Simulation summary

Task: estimate the PBE0-D3(BJ) on r2SCAN+rVV10 geometries result for the reaction La-O + HCl → La-Cl + H-O of one molecule with one La-O bond in La2Hf2O7 in the amorphous state (one representative site: d(La–O) = 2.55 Å, attacked La neighbors 8 O, leaving O neighbors 2 Hf + 2 La, ∠La–O–X = 95°, 99°, 129° from this bond) (remark: the same calculation in r2SCAN+rVV10 missed its lab check on reaction energies; a learned potential made the glass; other bonds change too; the search is unsure in glasses with a metal; the molecule falls apart with no barrier; the attacked bond doesn't fully break).
Answer: reaction energy ΔE referenced to the isolated molecule and the bare glass, negative if favorable -1.21 eV

Q: What does HISS give for F replacing O in wurtzite BeO [P6_3mc] (μ_tot(q = +1) = 0 μB, μ_tot(q = 0) = 1 μB) (remark: one charge is never the lowest (negative U); such values missed their lab check)?
A: The vertical absorption energy for exciting an electron from the defect at charge 0 to the conduction band is 4.68 eV and the Eem^vert (h⁺ capture, initial q = 0) is 6.16 eV.

Task: estimate the RPBE//r2SCAN+rVV10 result for the reaction OH(surface) + HBr(g) → Br(surface) + H2O(g) on hydroxylated tetragonal SrTiO3(001) (SrO termination, reconstructed) with Sr-Sr bridging OH and lattice OH, after replacing 3.3 OH per nm² with Br (periodic surface cell, 1.21 nm² in area) (remark: not checked against measurements).
Answer: average reaction energy from zero to this coverage -0.97 eV and mean energy of reaction for raising the coverage from 1.7 per nm² to this value -0.83 eV

Q: What does harmonic transition-state theory on optB88-vdW//rev-vdW-DF2 give for the loss of one H atom from adsorbed BHBr2 to the W(110) surface, leaving BBr2* and H* (remark: the same calculation in rev-vdW-DF2 missed its lab check on barriers)?
A: The log10(k_rev/s⁻¹) at 300 °C, per site at unit coverages is 8.7.

Q: What does one-shot HSE06 on r2SCAN+rVV10 orbitals and geometries give for an isolated GeO2(110) slab of 4 cation planes built from the α-PbO2-like Pbcn phase (indices for (a, b, c) = (4.3, 5.3, 4.8) Å, 2 H2O(ads) per 33 Å² on each side) (remark: not checked against measurements; sensitive to the arrangement of H; the k-mesh can miss a band edge)?
A: The average ionization potential of the two surfaces is 8.77 eV, the electron affinity averaged over both surfaces is 4.24 eV and the calculated VBM–CBM gap (counting any surface states) is 4.53 eV.

Task: estimate the r2SCAN result for interstitial Fe in a-SiCN:H with 39 at.% H (charge state 0, averaged over cells) (remark: not checked against measurements; the glass is a bond-switching model; charge or spin leaves the guest in some cells; an electronic state is unsure).
Answer: Em (10 Å, from lowest-energy site) 2.47 eV

Q: What does ωB97M-V/C-PCM//B3LYP-D4 give for the aqueous cleavage of the Ga-O bond of Ga(OH)2(H2O)-OIn(OH)2(H2O) (a cluster model of an oxide of In, Ga, Zn or Sn, such as IGZO or ITO) by HF2⁻ (+3 explicit H₂O, c(etchant) = 1 mol/L, metal first coordinates the entering group, alternative to the most favorable path found) (remark: this method missed its lab check; the metal has fewer neighbors than in many solids, so may react far more easily than its film; the metal may hold too few waters; ωB97M-V's barriers on metals are below measured ones; forms with a further bridge, which can be much lower, were left out)?
A: The ΔG‡ at 25 °C (maximum rise in G from the reactants or any prior minimum) is 39.1 kJ mol⁻¹.

Q: What does r2SCAN give for an added Au atom in a-Si3N4 (charge state q = +1, lowest-energy site per supercell, averaged over supercells) (remark: this method missed its lab check; a learned potential made the glass; the guest binds to a flaw of the glass in some cells)?
A: The nearest-neighbour distance from Au is 2.04 Å.

Task: estimate the rev-vdW-DF2 result for AlMe2(OiPr) adsorbed on bare Al(111) (coverage 0.91 per nm², intact).
Answer: shortest bond from adsorbate O to surface Al 1.88 Å

Q: What does harmonic transition-state theory on rev-vdW-DF2 give for the reaction Ru(MeCp)2* → Ru(MeCp)* + (MeCp)* on Ru(0001) precovered with 7.5 CO per nm² (slab area 1.59 × 10⁻¹⁴ cm² per cell) (remark: this method missed its lab check on clean surfaces' barriers; may be too fast, as any rise to the separated fragments isn't counted)?
A: The decadic logarithm of the forward rate coefficient in s⁻¹ at 200 °C is -2.8, the decadic logarithm of the forward rate coefficient in s⁻¹ at 300 °C is -0.1 and the decadic logarithm of the forward rate coefficient in s⁻¹ at 400 °C is 1.8.

Task: estimate the rev-vdW-DF2 result for an adlayer of C2H5 on Al/Cu-terminated η2-CuAl(001) (axes b < c < a) (1.23 nm² cell) (remark: not checked against measurements).
Answer: mean reaction energy per adsorbate for forming the adlayer from CH4(g) and H2(g), at 0.8 nm⁻² 0.63 eV, mean reaction energy per adsorbate for forming the adlayer from CH4(g) and H2(g), at 2.4 nm⁻² 0.69 eV, mean reaction energy per adsorbate for forming the adlayer from CH4(g) and H2(g), at 3.2 nm⁻² 0.70 eV, mean reaction energy per adsorbate for forming the adlayer from CH4(g) and H2(g), at 4.1 nm⁻² 0.72 eV, mean reaction energy per adsorbate for forming the adlayer from CH4(g) and H2(g), at 4.9 nm⁻² 0.81 eV and mean reaction energy per adsorbate for forming the adlayer from CH4(g) and H2(g), at 5.7 nm⁻² 0.89 eV

Task: estimate the DD-r2SCAN result for a substitutional S impurity adjacent to a substitutional Pt impurity in diamond cubic Si [Fd-3m] (total magnetization (μB): 1 for q = -1, 0 for q = -2, metastable minimum for q = -1) (remark: it has rearranged away from the named sites; one charge is never the lowest (negative U); such values missed their lab check).
Answer: 1D effective phonon energy ħΩ, charge -1, -1/-2 CCD 10 meV, Franck–Condon shift dFC in charge state -2, from the geometry of charge state -1 0.18 eV, S (q = -2, from the q = -1 geometry) 13, 1D effective phonon energy ħΩ, charge -2, -1/-2 CCD 14 meV and emission FWHM at 0 K for electron capture in charge state -1 0.12 eV